Computed values

NaLaCd2O4 (space group No. 139) by r2SCAN meta-GGA -> atomic volume 14.0 Å^3/atom
Ba5Ga2Al3Pb (space group P-6m2) by r2SCAN meta-GGA -> atomic volume 31.8 Å^3/atom
Y3IrAg2 (space group Cmmm) by r2SCAN meta-GGA -> atomic volume 22.4 Å^3/atom
La4PdN (space group No. 15) by r2SCAN meta-GGA -> atomic volume 27.6 Å^3/atom
Ca2Mn2Zn15 (space group No. 166) by r2SCAN meta-GGA -> atomic volume 15.9 Å^3/atom
Mg3Pd12Te (space group P4/mmm) by r2SCAN meta-GGA -> atomic volume 15.5 Å^3/atom
Rh5Si3 (space group No. 55) by r2SCAN meta-GGA -> atomic volume 13.2 Å^3/atom
ScHfCo (space group C2/m) by r2SCAN meta-GGA -> atomic volume 18.6 Å^3/atom